At the optB88-vdW//r2SCAN+rVV10 level, tetrakis(dimethylamido)hafnium adsorbed on a full inhibitor layer of pivalic acid (bound by tBuCOOH + OH* → C5H9O2* + H2O; 2.8 per nm²), less one molecule per cell, on amorphous SiO2 with 4.1 OH/nm² (in-plane cell area 1.45 nm²) (remark: not checked against measurements; one patch of a glass that a learned potential made; the slab has a lower form) shows an adsorption energy of the intact molecule, negative when bound of -1.32 eV.
At the rev-vdW-DF2 level, the reaction Mo(PF2)2(PF3)3* → Mo(PF2)(PF3)3* + PF2* on Mo(110) (remark: this method missed its lab check; a bond is so stretched that an adsorbate may be little more than its pieces; the path may not begin at the reactant's pose) shows a reaction barrier measured from the adsorbed reactant of 0.36 eV.
At the r2SCAN level, a Ga atom (bonded to 5 O; to 4 O without the defect; 3.36 Å from the defect) at an O vacancy holding one H (charge -1; as H on metal; the missing O was bonded to 2 In, 1 Ga and 1 Zn; nearest metals In at 1.8 Å, In at 1.9 Å, In at 2.7 Å, In at 3.3 Å and Ga at 3.6 Å) in amorphous In-Ga-Zn oxide (In:Ga:Zn = 5:1:3) (remark: not checked against measurements; a learned potential made the glass; it may ionize in a larger cell; metals trap two of the electrons, and in HSE06 such forms are almost never as stable as charge +1; without the cell's charged background, about 0.2 eV higher per unit of positive charge; with the core hole its sign may differ) shows a Ga 1s binding energy shift in the initial-state approximation, relative to the Ga mean in the pristine film of -0.31 eV and an initial-state Ga 1s core-level shift (CLS) from the same atom's binding energy in the pristine structure of -0.40 eV.
According to HSE06, tetragonal LaOs2Si2 in I4/mmm, No. 139 (relaxed using the r2SCAN functional) has a ρλ along the a axis at constant λ of 25.0 ×10⁻¹⁶ Ω m², a ρλ along the c axis at constant λ of 10.1 ×10⁻¹⁶ Ω m² and a resistivity × mean free path (constant MFP, based on direction-averaged conductivity) of 16.7 ×10⁻¹⁶ Ω m².
At the r2SCAN level, cleavage through a sheet of Ti on Ru sites in the (0001) plane of Ru in P63/mmc (3.95 Ti per nm² or 1 per 4 primitive cells of the plane, neutral cell, cut between atomic planes 2.13 Å apart) shows a rigid-body separation energy E_sep at a crack opening of 0.25 Å of 0.444 J/m², a rigid-body separation energy E_sep at a crack opening of 0.45 Å of 1.135 J/m², a rigid-body separation energy E_sep at a crack opening of 0.55 Å of 1.510 J/m², a rigid-body separation energy E_sep at a crack opening of 0.65 Å of 1.885 J/m², a rigid-body separation energy E_sep at a crack opening of 0.9 Å of 2.771 J/m² and a rigid-body separation energy E_sep at a crack opening of 1.4 Å of 4.143 J/m².
According to rev-vdW-DF2, the elementary step SiBrCl* + * → SiCl* + Br* on TaSi2(10-12) with Si termination (remark: this method missed its lab check) has a reaction barrier measured from the adsorbed reactant of 0.11 eV.
According to r2SCAN on HSE06 geometries, a nearest-neighbor O_N–P_Si pair in β-trisilicon tetranitride in P63/m, No. 176 (charge -1, spin 1/2, on the N site with 3 Si at a mean 1.73 Å, about C1 symmetry, nucleus: N with 2 Si at 1.73 to 1.74 Å and 1 P at 1.76 Å, 1.76 Å from the atom with the most spin) (remark: this charge is never the stable one; in a test radical the isotropic part was over 25% off the all-electron value) has an isotropic part of the nitrogen-14 hyperfine tensor of 3.28 MHz and a ¹⁴N dipolar HFCC A_dip (A∥ = A_iso + 2A_dip) of 2.63 MHz.
At the transition-state theory on r2SCAN+rVV10 (no better than guessing on published processes) level, the initial uptake of HfCl4 after the inhibitor acetic acid (100 Pa; a layer with a one-molecule gap in each cell wherever it stays) on Cu(111) (clean) vs. a-Al2O3 (7.2 OH nm⁻²) (precursor supplied at 10 Pa) (remark: this method missed its lab check on sticking probabilities; first steps on ideal surfaces, not a film's selectivity; one patch of a glass that a learned potential made; the limits are for a further step that takes 1 s or no time; the slab has a lower form; this approach missed its lab check on selectivity; uptake on Al2O3 is rough; uptake on Cu(111) is rough) shows a lower bound on the orders of magnitude by which uptake is faster on Cu(111) than on Al2O3 at 250 °C of 0.0, a lower bound on the orders of magnitude by which uptake is faster on Cu(111) than on Al2O3 at 350 °C of 0.0, an orders of magnitude by which uptake on Cu(111) is faster than on Al2O3 at 250 °C, upper limit of 6.8 and an orders of magnitude by which uptake on Cu(111) is faster than on Al2O3 at 350 °C, upper limit of 6.5.
According to r2SCAN-D4//rev-vdW-DF2, the sublimation Zr2(C8H13O3)2(OiPr)6(s) → Zr2(C8H13O3)2(OiPr)6(g) (C8H13O3 has SMILES CC([O-])=CC(=O)OC(C)(C)C) (molecular crystal, space group P-1, Z = 2 in the primitive cell) (remark: the same calculation in rev-vdW-DF2 missed its lab check on differences between like compounds) has an energy of sublimation in the static-lattice approximation of 158.2 kJ mol⁻¹, a molar sublimation enthalpy Δ_subH_m(298 K) of 155.2 kJ mol⁻¹ and a D4 dispersion correction to the static sublimation energy of 116.7 kJ mol⁻¹.
At the harmonic transition-state theory on RPBE//rev-vdW-DF2 level, the reaction CH2NH* → CHNH* + H* on Si-terminated tetragonal MoSi2(112) shows a log10 kf(200 °C) in s⁻¹ of 2.6, a log10 kf(300 °C) in s⁻¹ of 4.5, a log10 kf(400 °C) in s⁻¹ of 5.7, a log10(k_rev/s⁻¹) at 300 °C, per site at unit coverages of 7.0 and a log10 of the probability of reaction per surface impingement from the gas at 300 °C of -3.9.
At the G0W0 from r2SCAN + r2SCAN relaxation energies level, Ta_i in corundum (aluminium oxide) (remark: a lower state may be missing; spin-orbit coupling matters here, and is left out; less sure for a partly filled d or f shell; a charge may not be stable; the host's gap may be too narrow; not converged with the cell's size; not checked against measurements) shows a triple acceptor level (2-/3-) above Ev of 8.83 eV.
According to HSE06-D3//r2SCAN+rVV10, HfCl4 adsorbed on hydroxylated m-ZrO2(-111), 4.5 bridging OH nm⁻² (intact molecule, surface coverage 0.75 nm^-2) (remark: not checked against measurements; a bond of the surface opens) has a ΔE_ads (negative means binding) of -3.88 eV.
According to HSE06, a nearest-neighbor P_C–H_i pair in 4H-carborundum (4H polytype, charge +1, spin 1/2, on the hexagonal site of C, about Cs symmetry, nucleus: P with 1 H at 1.72 Å and 4 Si at 2.15 to 2.18 Å, part of the defect, 1.72 Å from the atom with the most spin) (remark: this charge is never the stable one; the isotropic part lacks core polarization) has a smallest-magnitude principal value of the ³¹P hyperfine tensor of 102 MHz, a ³¹P principal hyperfine coupling constant (intermediate in magnitude) of 116 MHz and a ³¹P A-tensor principal component of greatest magnitude of 167 MHz.
At the r2SCAN level, an O atom (bonded to 3 In and 1 Zn at 2.09 to 2.23 Å) in amorphous InGaZnO4 of low density (4.75 g/cm³) (defect-free, quenched sample 2) (remark: such values missed their lab check; a learned potential made the glass) shows a C_Q (e²qQ/h) of ¹⁷O of 3.10 MHz and a ηQ of 0.23.
According to HSE06-D3(BJ)//r2SCAN+rVV10, the etch step SOCl2(g) → Cl (on 3 Mo) + SOCl (near the surface, with no covalent bond to it) (SOCl2 breaking its S-Cl bond) on monolayer MoS2, with one top S in 16 missing (A_cell = 1.40 nm²) (remark: its k-points omit Γ, so the gap may be too wide) has a theoretical thin-slab bandgap (before the etch step, surface states included) of 1.68 eV, a pre-reaction highest occupied energy level of the slab with respect to vacuum of -6.28 eV, a vacuum-aligned LUMO level of the starting slab of -4.60 eV and a theoretical thin-slab energy gap at the reaction saddle point, taking surface states into account of 1.38 eV.
According to PBEsol on r2SCAN+rVV10 geometries, Y-substituted BaTiO3 perovskite (2 Y replacing Ba, 1 Ba vacancy, 8-f.u. cell) (zero-stress geometry in P4mm, lowest-energy atomic arrangement found, axes chosen so that apc ≤ bpc ≤ cpc) (remark: not checked against measurements; functionals give different forms of the perovskite cell) has a mean Z*aa(Ti) of 6.46 e, a mean Ti BEC along b of 6.46 e, a mean Born effective charge Z*cc of Ti of 4.49 e, a mean Z*aa(O) of -3.04 e, a mean O BEC along b of -3.04 e and a mean Born effective charge Z*cc of O of -2.45 e.